GGA-PBEsol gives ZnMgSi2O6 (R3) (remark: doubtful: it includes the strain energy of another functional's geometry) an enthalpy of mixing ΔH_mix from the R32 end members ZnSiO3 and MgSiO3 of -9.895 meV/atom.